## BaPbZr2O6 (P4/mmm)
DFT (LDA) results
a: 4.139 Å
c-axis length: 8.271 Å
theoretical density: 7.301 g/cc
⟨dNN⟩: 2.235 Å
shortest bond length from Zr to its first coordination sphere: 2.047 Å
longest Zr bond length in the first coordination shell: 2.089 Å